DFT results

Q: What does r2SCAN give for Nb4Mo3Mn (P4/mmm)?
A: The plasma frequency is 5.07 eV, the square root of the mean-square Fermi velocity is 5.26 ×10⁵ m/s, the ρ<sub>0λ</sub> product is 10.8 ×10⁻¹⁶ Ω m², the smallest intraband plasma frequency is 2.96 eV, the plasma frequency along the direction where it is highest is 5.84 eV and the best-axis ρλ is 8.18 ×10⁻¹⁶ Ω m².

Task: estimate the r2SCAN result for tetragonal La<sub>5</sub>Ga<sub>3</sub> (I4/mcm).
Answer: plasma frequency 1.75 eV, square root of the mean-square Fermi velocity 2.00 ×10⁵ m/s, ρ<sub>0λ</sub> product 36.8 ×10⁻¹⁶ Ω m², smallest intraband plasma frequency 1.15 eV, plasma frequency along the direction where it is highest 1.99 eV and best-axis ρλ 29.8 ×10⁻¹⁶ Ω m²

Task: estimate the r2SCAN result for NbMn2B4 (Immm).
Answer: plasma frequency 3.98 eV, square root of the mean-square Fermi velocity 4.65 ×10⁵ m/s, ρ<sub>0λ</sub> product 15.4 ×10⁻¹⁶ Ω m², smallest intraband plasma frequency 3.78 eV, plasma frequency along the direction where it is highest 4.28 eV and best-axis ρλ 12.8 ×10⁻¹⁶ Ω m²

Task: estimate the r2SCAN result for trigonal NiRh<sub>2</sub>Zn<sub>3</sub> (P-3m1).
Answer: plasma frequency 5.52 eV, square root of the mean-square Fermi velocity 6.15 ×10⁵ m/s, ρ<sub>0λ</sub> product 11.1 ×10⁻¹⁶ Ω m², smallest intraband plasma frequency 4.98 eV, plasma frequency along the direction where it is highest 5.77 eV and best-axis ρλ 10.3 ×10⁻¹⁶ Ω m²

Q: What does r2SCAN give for orthorhombic Zr<sub>5</sub>Rh<sub>6</sub>In (Immm)?
A: The plasma frequency is 3.17 eV, the square root of the mean-square Fermi velocity is 3.19 ×10⁵ m/s, the ρ<sub>0λ</sub> product is 17.0 ×10⁻¹⁶ Ω m², the smallest intraband plasma frequency is 2.49 eV, the plasma frequency along the direction where it is highest is 4.14 eV and the best-axis ρλ is 10.9 ×10⁻¹⁶ Ω m².

Task: estimate the r2SCAN result for Ba3Au2Zn (Pnma).
Answer: plasma frequency 1.88 eV, square root of the mean-square Fermi velocity 2.72 ×10⁵ m/s, ρ<sub>0λ</sub> product 41.8 ×10⁻¹⁶ Ω m², smallest intraband plasma frequency 1.42 eV, plasma frequency along the direction where it is highest 2.50 eV and best-axis ρλ 27.4 ×10⁻¹⁶ Ω m²

Task: estimate the r2SCAN result for tetragonal FePt<sub>9</sub>Ga<sub>2</sub> (P4/mmm).
Answer: plasma frequency 3.82 eV, square root of the mean-square Fermi velocity 3.65 ×10⁵ m/s, ρ<sub>0λ</sub> product 13.1 ×10⁻¹⁶ Ω m², smallest intraband plasma frequency 3.47 eV, plasma frequency along the direction where it is highest 3.99 eV and best-axis ρλ 12.1 ×10⁻¹⁶ Ω m²

Task: estimate the r2SCAN result for monoclinic Ba<sub>3</sub>PdGa<sub>2</sub> (C2/c).
Answer: plasma frequency 1.86 eV, square root of the mean-square Fermi velocity 3.12 ×10⁵ m/s, ρ<sub>0λ</sub> product 47.4 ×10⁻¹⁶ Ω m², smallest intraband plasma frequency 1.29 eV, plasma frequency along the direction where it is highest 2.64 eV and best-axis ρλ 25.3 ×10⁻¹⁶ Ω m²

Task: estimate the r2SCAN result for orthorhombic WCr<sub>2</sub>B<sub>4</sub> (Immm).
Answer: plasma frequency 2.68 eV, square root of the mean-square Fermi velocity 2.90 ×10⁵ m/s, ρ<sub>0λ</sub> product 21.2 ×10⁻¹⁶ Ω m², smallest intraband plasma frequency 2.64 eV, plasma frequency along the direction where it is highest 2.74 eV and best-axis ρλ 20.8 ×10⁻¹⁶ Ω m²

Q: What does r2SCAN give for BaAg2ZnGa (Imm2)?
A: The plasma frequency is 4.53 eV, the square root of the mean-square Fermi velocity is 6.01 ×10⁵ m/s, the ρ<sub>0λ</sub> product is 15.9 ×10⁻¹⁶ Ω m², the smallest intraband plasma frequency is 3.50 eV, the plasma frequency along the direction where it is highest is 5.05 eV and the best-axis ρλ is 12.8 ×10⁻¹⁶ Ω m².

Task: estimate the r2SCAN result for tetragonal Sc<sub>2</sub>InSn<sub>2</sub> (P4/mbm).
Answer: plasma frequency 3.35 eV, square root of the mean-square Fermi velocity 4.07 ×10⁵ m/s, ρ<sub>0λ</sub> product 18.7 ×10⁻¹⁶ Ω m², smallest intraband plasma frequency 2.85 eV, plasma frequency along the direction where it is highest 3.58 eV and best-axis ρλ 17.0 ×10⁻¹⁶ Ω m²

Task: estimate the r2SCAN result for Hf3Al3N (Fd-3m).
Answer: plasma frequency 2.62 eV, square root of the mean-square Fermi velocity 3.16 ×10⁵ m/s and ρ<sub>0λ</sub> product 24.9 ×10⁻¹⁶ Ω m²